First-principles data

orthorhombic NH₄PH₂Se₂ (Cmme) was studied in r²SCAN+rVV10 shifted to the HSE06 gap, where its refractive index at 589 nm (along a) equals 1.85, its refractive index at 589 nm (along b) equals 2.69 and its refractive index at 589 nm (along c) equals 2.05.